{"compound": "AgScS2", "space_group": "R3m, no. 160", "system": "element: Ag", "method": "r²SCAN+rVV10", "lowest frequency by r2SCAN with dispersion forces among the optical phonons at the zone's centre and the waves that double the cell [cm⁻¹]": 14}
{"compound": "Rb2Ba2SbP", "space_group": "Cmm2", "system": "element: Ba", "method": "r²SCAN+rVV10", "lowest frequency by r2SCAN with dispersion forces among the optical phonons at the zone's centre and the waves that double the cell [cm⁻¹]": 19}
{"compound": "AgI", "space_group": "F-43m", "system": "element: Ag", "method": "r²SCAN+rVV10", "lowest frequency by r2SCAN with dispersion forces among the optical phonons at the zone's centre and the waves that double the cell [cm⁻¹]": 13}
{"compound": "CuAuAl2Te4", "space_group": "I-42m, no. 121", "system": "element: Cu", "method": "r²SCAN+rVV10", "lowest frequency by r2SCAN with dispersion forces among the optical phonons at the zone's centre and the waves that double the cell [cm⁻¹]": 22}